Tricarbonyl(trimethylenemethane)ruthenium adsorbed on a full inhibitor layer of aniline (bound by aniline → C6H6N* + ½ H2; 3.7 per nm²), less one molecule per cell, on clean copper (110) surface (simulation cell cross-section 1.08 nm²) was studied in transition-state theory on optB88-vdW//r2SCAN+rVV10 (remark: not checked against measurements; with estimated vibrations), where its Arrhenius activation energy of molecular desorption (250 °C) equals 0.74 eV, its log10 of the rate constant of molecular desorption in s⁻¹ (150 °C) equals 8.7, its log10 of the rate constant of molecular desorption in s⁻¹ (250 °C) equals 10.4 and its log10 of the rate constant of molecular desorption in s⁻¹ (350 °C) equals 11.5.